Crystal & Symmetry & Theory & Magnitude of e²qQ/h at the S site [MHz] & Highest NQR transition frequency for S [MHz] \\
\hline
InNb$_{3}$S$_{6}$ & P6$_{3}$/mcm & r²SCAN & 6.97 & 3.56 \\